Calculated properties

DFT (r2SCAN) gives the (100) Al2SiO4F2 surface (Pnma) (half a layer of O2F4 termination above 2 Al) a surface energy per unit area of 1.7 J/m2.
DFT (r2SCAN) gives the (100) surface plane of monticellite (calcium magnesium orthosilicate) (Pnma) (Ca termination above 2 O) a surface energy per unit area of 1.2 J/m2.
r2SCAN+rVV10 predicts that the (110) Ca5Ga2Sb6 surface (Pbam) (Ga termination above Sb) has a surface energy per unit area of 0.7 J/m2.
r2SCAN+U predicts that the (101) K2NiO2 surface (I4/mmm) (K termination above O) has a surface energy per unit area of 0.4 J/m2.
r2SCAN+rVV10 gives the (20-1) surface of La6Ir2Te3Se (C2/m) (ending in half a plane of Te over Te and 3 La) a surface energy per unit area of 1.0 J/m2.
DFT (r2SCAN) predicts that the (001) lithium hydrogen selenite surface (P212121) (O termination above H) has a surface energy per unit area of 0.4 J/m2.
r2SCAN+rVV10 predicts that the (001) BiSb3S6 surface (P21/m) (S termination above S and Sb) has a surface energy per unit area of 0.3 J/m2.
DFT (r2SCAN) predicts that the (010) FeCo6Al5 surface (Cmmm) (Co2Al2 termination above FeCo2Al) has a surface energy per unit area of 2.1 J/m2.
DFT (r2SCAN) predicts that the (101) surface of YPt5Al2 (I4/mmm) (ending in half a plane of Pt over Pt and Al) has a surface energy per unit area of 1.8 J/m2.
DFT (r2SCAN) predicts that the (001) TiTa2O6 surface (P42/mnm) (half a layer of TiO2 termination above TaO2) has a surface energy per unit area of 1.2 J/m2.
r2SCAN+U gives the (010) surface of Ca2CrVO7 (Cm) (ending in Ca over 2 O) a surface energy per unit area of 0.7 J/m2.
DFT (r2SCAN) gives the (10-10) LaMg4Cu surface (P-62m) (Mg termination above La) a surface energy per unit area of 1.0 J/m2.
DFT (r2SCAN) gives the (111) B2 ScCu surface (half a layer of Cu termination above Sc) a surface energy per unit area of 1.6 J/m2.
r2SCAN+rVV10 gives the (100) surface of AuIn5Te8 (C2) (ending in InTe2 over Te) a surface energy per unit area of 0.5 J/m2.
DFT (r2SCAN) gives the (103) Zr2Zn surface (I4/mmm) (Zr2Zn termination above Zr2Zn) a surface energy per unit area of 1.7 J/m2.
DFT (r2SCAN) gives the (101) LaPd4In2 surface (I4/mmm) (half a layer of La termination above In) a surface energy per unit area of 1.1 J/m2.
DFT (r2SCAN) gives the (110) TmNi4In surface (F-43m) (half a layer of Ni termination above TmNi2In) a surface energy per unit area of 1.8 J/m2.
r2SCAN+rVV10 predicts that the (100) C10H18Cu2N4O10 surface (P-1) (H (out of CuH2C) termination above H (out of HO2), N (out of NH), H (out of NH), 2 O (out of HO2), CuHC (out of CuH2C) and H) has a surface energy per unit area of 0.3 J/m2.
DFT (r2SCAN) predicts that the (111) CsCl-type RhIn surface (Pm-3m) (half a layer of Rh termination above In) has a surface energy per unit area of 1.5 J/m2.
DFT (r2SCAN) predicts that the (112) Fe2Co3Ni2 surface (C2/m) (Fe2Co3Ni2 termination above Fe2Co3Ni2) has a surface energy per unit area of 2.3 J/m2.
DFT (r2SCAN) gives the (0001) bismuth sulfate surface (R-3) (Bi termination above 3 O) a surface energy per unit area of 0.2 J/m2.
DFT (r2SCAN) predicts that the (10-11) surface of Mo3Se4 (R-3) (ending in Se over Se and Mo) has a surface energy per unit area of 0.3 J/m2.
r2SCAN+rVV10 predicts that the (210) surface of Ba2Sr2Bi2O (I4/mmm) (ending in Ba2Sr2Bi2O over Ba2Sr2Bi2O) has a surface energy per unit area of 0.9 J/m2.
DFT (r2SCAN) predicts that the (001) AgMg2InS4 surface (I-42m) (half a layer of Mg termination above 2 S) has a surface energy per unit area of 0.9 J/m2.
DFT (r2SCAN) gives the (110) Li4NbO4 surface (I4/m) (Li termination above O) a surface energy per unit area of 1.4 J/m2.
r2SCAN+rVV10 predicts that the (1-10) Cd(H2PO3)2·H2O surface (P-1) (H (out of HO) termination above H, O (out of HO) and O) has a surface energy per unit area of 0.3 J/m2.
DFT (r2SCAN) gives the (010) monoclinic barium iridate surface (C2/m) (half a layer of O termination above BaIrO) a surface energy per unit area of 1.0 J/m2.
DFT (r2SCAN) predicts that the (100) Ba3Zn4Ge4 surface (Immm) (Ba3Zn4Ge4 termination above Ba3Zn4Ge4) has a surface energy per unit area of 0.9 J/m2.
DFT (r2SCAN) gives the (103) Ba2IrO4 surface (I41/acd) (BaO2 termination above Ir) a surface energy per unit area of 0.9 J/m2.
DFT (r2SCAN) predicts that the (110) YbCd surface (Pm-3m) (YbCd termination above YbCd) has a surface energy per unit area of 0.8 J/m2.
r2SCAN+U predicts that the (11-3) Y2CuFeO6 surface (P21/c) (O termination above 3 O) has a surface energy per unit area of 1.4 J/m2.
DFT (r2SCAN) predicts that the (10-11) Cu2InGaO4 surface (P-3m1) (half a layer of In termination above O) has a surface energy per unit area of 1.0 J/m2.